* carbon in Fd-3m, #227, complex of a vacancy and a tin substitutional, charge -1, spin 1/2, about C2h symmetry, nucleus: Sn with 6 C at 2.08 to 2.09 Å, part of the defect, 2.09 Å from the atom with the most spin: HSE06 (remark: the isotropic part lacks core polarization) smallest-magnitude principal value of the ¹¹⁹Sn hyperfine tensor 961 MHz, intermediate-magnitude principal value of the ¹¹⁹Sn hyperfine tensor 1011 MHz, largest-magnitude principal value of the ¹¹⁹Sn hyperfine tensor 1015 MHz
* rutile stannic oxide in P4$_{2}$/mnm, #136, complex of indium incorporated on the tin sublattice and aluminum incorporated on the tin sublattice, charge -1, spin 1/2, about Cs symmetry, nucleus: Sn with 6 O at 2.05 to 2.07 Å, 4.83 Å from the atom with the most spin: HSE06 (remark: the isotropic part lacks core polarization) smallest-magnitude principal value of the ¹¹⁹Sn hyperfine tensor 11.3 MHz, intermediate-magnitude principal value of the ¹¹⁹Sn hyperfine tensor 11.3 MHz, largest-magnitude principal value of the ¹¹⁹Sn hyperfine tensor 12.5 MHz